First-principles data

PBE predicts that FeRbCl3 in Imm2, orthorhombic has a formation energy per atom of -1.30 eV per atom.